Computed values

With r2SCAN+U, we obtain for CaFeP$_2$O$_7$ in P$\bar{1}$, triclinic a formation energy per atom of -2.67 eV/atom.
With DFT (r2SCAN), we obtain for Suzuki phase Li$_6$MgBr$_8$ a formation energy per atom of -1.73 eV/atom.
Calculations on La$_3$Zn$_3$SbSi$_2$O$_{14}$ in P321, trigonal with DFT (r2SCAN) yield a formation energy per atom of -2.77 eV/atom.
With r2SCAN+rVV10, we obtain for Cs$_2$Pt$_3$S$_4$ in Fmmm, orthorhombic a formation energy per atom of -0.88 eV/atom.
With DFT (r2SCAN), we obtain for Sr$_3$Cu$_2$Sc$_2$O$_5$S$_2$ in I4/mmm, tetragonal a formation energy per atom of -2.65 eV/atom.
Calculations on K$_2$Sb(CO$_3$)(PO$_4$) in P2$_1$/m, monoclinic with DFT (r2SCAN) yield a formation energy per atom of -1.99 eV/atom.
Calculations on HgZnS$_2$ in P$\bar{4}$m2, tetragonal with DFT (r2SCAN) yield a formation energy per atom of -0.58 eV/atom.
With DFT (r2SCAN), we obtain for Sr$_3$TiO$_5$ in I4/mcm, tetragonal a formation energy per atom of -3.20 eV/atom.
With r2SCAN+rVV10, we obtain for cubic Ca$_3$PCl$_3$ a formation energy per atom of -2.37 eV/atom.
Calculations on Cu$_6$TaVS$_8$ in P$\bar{4}$m2, tetragonal with DFT (r2SCAN) yield a formation energy per atom of -0.72 eV/atom.
Calculations on alpha-beryllium hydride with DFT (r2SCAN) yield a formation energy per atom of -0.09 eV/atom. Experimentally, BeH2 (phase not stated) has a formation enthalpy of -4.6 kcal/mol (298.15 K).
Calculations on Ba$_2$Ti$_7$O$_{16}$ in R$\bar{3}$, rhombohedral with DFT (r2SCAN) yield a formation energy per atom of -3.24 eV/atom.
With DFT (r2SCAN), we obtain for Ag$_2$Cu$_2$TiS$_4$ in I$\bar{4}$2m, tetragonal a formation energy per atom of -0.68 eV/atom.
With DFT (r2SCAN), we obtain for CuAlTeS in I2$_1$2$_1$2$_1$, orthorhombic a formation energy per atom of -0.63 eV/atom.
Calculations on InPO$_4$·H$_2$O in P$\bar{1}$, triclinic with DFT (r2SCAN) yield a formation energy per atom of -1.86 eV/atom.
With DFT (r2SCAN), we obtain for Al$_2$Sn(BO$_3$)$_2$F$_2$ in I4$_1$/amd, tetragonal a formation energy per atom of -2.89 eV/atom.